First-principles data

- amorphous 4:1:1 indium-gallium-zinc oxide, In atom (bonded to 6 O; to 5 O without the defect; 2.53 Å from the defect) at interstitial H (charge -1; as a hydroxyl; nearest metals In at 2.5 Å, In at 2.7 Å, In at 2.8 Å, In at 3.2 Å and In at 3.3 Å): LAK on r2SCAN geometries (remark: such values missed their lab check, which had only other elements; a learned potential made the glass; metals trap two of the electrons, and in HSE06 such forms are almost never as stable as charge +1; includes a lasting rearrangement of the glass) indium-115 quadrupolar coupling C_Q -184 MHz
- amorphous 2:1:3 indium-gallium-zinc oxide, In atom (bonded to 6 O at 2.05 to 2.22 Å), defect-free quenched configuration #7: r2SCAN (remark: such values missed their lab check, which had only other elements; a learned potential made the glass) indium-115 quadrupolar coupling C_Q -158 MHz, EFG tensor asymmetry 0.56
- amorphous 2:1:2 indium-gallium-zinc oxide, In atom (bonded to 4 O; to 5 O without the defect; 2.61 Å from the defect) at an O vacancy (charge +2; the missing O was bonded to 1 In, 1 Ga and 1 Zn; nearest metals Ga at 1.9 Å, Zn at 2.0 Å, In at 2.6 Å, Ga at 3.3 Å and Ga at 3.3 Å): r2SCAN (remark: such values missed their lab check, which had only other elements; a learned potential made the glass; includes a lasting rearrangement of the glass) indium-115 quadrupolar coupling C_Q 270 MHz, EFG tensor asymmetry 0.17
- amorphous 3:1:2 indium-gallium-zinc oxide, In atom (bonded to 5 O and 1 H; to 6 O without the defect; 2.00 Å from the defect) at an O vacancy with one H 4.4 Å away (charge -1; as H on metal; the missing O was bonded to 3 In; the metals nearest to the vacant site are In at 1.5 Å, In at 2.2 Å, Ga at 2.5 Å, In at 2.7 Å and In at 3.5 Å): HSE06 on r2SCAN geometries (remark: such values missed their lab check, which had only other elements; a learned potential made the glass; it may ionize in a larger cell; metals trap two of the electrons, and in HSE06 such forms are almost never as stable as charge +1; includes a lasting rearrangement of the glass) indium-115 quadrupolar coupling C_Q 155 MHz
- a-In-Zn-O (cation ratio In:Zn = 1:1), In atom (bonded to 5 O; to 6 O without the defect; 2.46 Å from the defect) at an O vacancy (charge +2; the missing O was bonded to 3 In and 1 Zn; nearest metals Zn at 1.8 Å, In at 2.5 Å, In at 2.7 Å, In at 2.7 Å and Zn at 3.0 Å): HSE06 on r2SCAN geometries (remark: such values missed their lab check, which had only other elements; a learned potential made the glass; includes a lasting rearrangement of the glass) indium-115 quadrupolar coupling C_Q 390 MHz
- a-In-Ga-O (cation ratio In:Ga = 1:1), In atom (bonded to 6 O; 3.99 Å from the defect) at an O vacancy (charge 0; the missing O was bonded to 2 In and 2 Ga; nearest metals Ga at 1.3 Å, In at 1.9 Å, In at 2.2 Å, Ga at 2.6 Å and Ga at 3.6 Å): HSE06 on r2SCAN geometries (remark: such values missed their lab check, which had only other elements; a learned potential made the glass; the sign means little, as η is near 1) indium-115 quadrupolar coupling C_Q 263 MHz
- amorphous In-Ga-Zn oxide (In:Ga:Zn = 10:1:1), In atom (bonded to 6 O at 2.06 to 2.49 Å), defect-free, quenched sample 7: r2SCAN (remark: such values missed their lab check, which had only other elements; a learned potential made the glass) indium-115 quadrupolar coupling C_Q -167 MHz, EFG tensor asymmetry 0.21
- amorphous In2O3, In atom (neighbours O at 2.00, 2.05, 2.07 and 2.19 Å; nearest metal In at 3.13 Å; 2.56 Å from the defect) at an O vacancy (charge +2; the missing O was bonded to 4 In; nearest metals In at 2.2 Å, In at 2.6 Å, In at 2.7 Å, In at 2.8 Å and In at 3.6 Å): r2SCAN (remark: such values missed their lab check, which had only other elements; a learned potential made the glass; includes a lasting rearrangement of the glass) indium-115 quadrupolar coupling C_Q 285 MHz, EFG tensor asymmetry 0.64
- a-In-Ga-O (cation ratio In:Ga = 3:1), In atom (bonded to 6 O; 3.20 Å from the defect) at interstitial H (charge +1; as a hydroxyl; nearest metals Ga at 2.2 Å, In at 2.6 Å, In at 3.0 Å, Ga at 3.1 Å and In at 3.2 Å): r2SCAN (remark: such values missed their lab check, which had only other elements; a learned potential made the glass) indium-115 quadrupolar coupling C_Q 185 MHz, EFG tensor asymmetry 0.47
- a-In-Ga-O (cation ratio In:Ga = 1:2), In atom (bonded to 6 O; to 5 O without the defect; 3.41 Å from the defect) at an O vacancy (charge 0; the missing O was bonded to 3 Ga; nearest metals Ga at 1.5 Å, Ga at 1.6 Å, Ga at 2.6 Å, In at 3.1 Å and Ga at 3.4 Å): r2SCAN (remark: such values missed their lab check, which had only other elements; a learned potential made the glass) indium-115 quadrupolar coupling C_Q -166 MHz, EFG tensor asymmetry 0.67
- a-In-Zn-O (cation ratio In:Zn = 5:1), In atom (bonded to 5 O at 2.05 to 2.22 Å), defect-free quenched configuration #7: r2SCAN (remark: such values missed their lab check, which had only other elements; a learned potential made the glass) indium-115 quadrupolar coupling C_Q -211 MHz, EFG tensor asymmetry 0.80
- a-In-Zn-O (cation ratio In:Zn = 1:2), In atom (bonded to 5 O at 2.06 to 2.30 Å), defect-free quenched configuration #4: HSE06 on r2SCAN geometries (remark: such values missed their lab check, which had only other elements; a learned potential made the glass) indium-115 quadrupolar coupling C_Q 190 MHz
- a-In-Zn-O (cation ratio In:Zn = 2:1), In atom (bonded to 6 O at 2.10 to 2.26 Å), defect-free quenched configuration #5: HSE06 on r2SCAN geometries (remark: such values missed their lab check, which had only other elements; a learned potential made the glass) indium-115 quadrupolar coupling C_Q -184 MHz
- amorphous 5:1:6 indium-gallium-zinc oxide, In atom (bonded to 5 O; 2.88 Å from the defect) at interstitial H (charge -1; as a hydroxyl; nearest metals Zn at 2.3 Å, Zn at 2.6 Å, In at 2.7 Å, In at 2.9 Å and In at 2.9 Å): HSE06 on r2SCAN geometries (remark: such values missed their lab check, which had only other elements; a learned potential made the glass; it may ionize in a larger cell; metals trap two of the electrons, and in HSE06 such forms are almost never as stable as charge +1; includes a lasting rearrangement of the glass) indium-115 quadrupolar coupling C_Q -129 MHz
- amorphous In-Ga-Zn oxide (In:Ga:Zn = 1:3:6), In atom (neighbours O at 2.11, 2.16, 2.17, 2.17 and 2.30 Å; H at 1.82 Å; nearest metal Zn at 3.16 Å; 1.82 Å from the defect) at interstitial H (charge -1; as H on metal; nearest metals In at 1.8 Å, Zn at 1.9 Å, Zn at 2.5 Å, Zn at 3.0 Å and Zn at 3.0 Å): r2SCAN (remark: such values missed their lab check, which had only other elements; a learned potential made the glass; usually not the lowest form at this charge) indium-115 quadrupolar coupling C_Q -218 MHz, EFG tensor asymmetry 0.55
- amorphous In-Ga-Zn oxide (In:Ga:Zn = 3:2:1), In atom (bonded to 6 O; 2.97 Å from the defect) at interstitial H (charge -1; as H on metal; nearest metals In at 1.8 Å, In at 1.9 Å, In at 2.7 Å, In at 3.0 Å and Zn at 3.2 Å): r2SCAN (remark: such values missed their lab check, which had only other elements; a learned potential made the glass; usually not the lowest form at this charge) indium-115 quadrupolar coupling C_Q 197 MHz, EFG tensor asymmetry 0.27